formula	symmetry	case	method	remark	result
zinc-blende silicon carbide	-	interstitial Ag atom	HSE06 + a hydrogenic model with r2SCAN's band mass	a lower state may be missing; less sure for a partly filled d or f shell; this method missed its lab check	transition level ε(0/1+) measured from the VBM 2.19 eV; donor ionization energy (0/1+) 0.04 eV
monoclinic hafnium dioxide	-	C substitutional on O next to an interstitial H atom, at the O site with 3 Hf neighbors (average distance 2.08 Å), spin moment 0 μB in the +3 charge state and 1 μB in the +2 charge state, with the +2 charge state in a metastable structure	r2SCAN meta-GGA	it has rearranged away from the named sites; one charge is never the lowest (negative U); this method missed its lab check	transition level ε(2+/3+) measured from the VBM 3.78 eV; transition level ε(2+/3+) measured down from the CBM 0.80 eV
β-Si3N4	P63/m	B on Si's site next to C on N's site, in its lowest form at each charge	HSE06 hybrid DFT	not checked against measurements	transition level ε(0/1+) measured from the VBM 1.14 eV; d(ET − EV)/dp, +1/0 level -21 meV/GPa; pressure coefficient of the depth of the (+1/0) charge transition level below the conduction band edge 35 meV/GPa
wurtzite zinc(II) oxide	P63mc, #186	interstitial As atom	r2SCAN with HSE06 band edges	a lower state may be missing; the host's gap may be too narrow	transition level ε(0/1+) measured from the VBM 2.00 eV; donor ionization energy (0/1+) 0.54 eV